A substitutional silver impurity next to hydrogen at an interstitial site in diamond cubic Si (charge -1, spin 1/2, about Cs symmetry, nucleus: Si with 4 Si at 2.36 to 2.37 Å, 2.36 Å from the atom with the most spin, mean of 2 alike) was studied in r2SCAN on HSE06 geometries (remark: not fully relaxed; the isotropic part lacks core polarization), where its isotropic ²⁹Si hyperfine parameter A_iso equals -17.4 MHz and its b(²⁹Si) (A∥ = a + 2b) equals -3.42 MHz.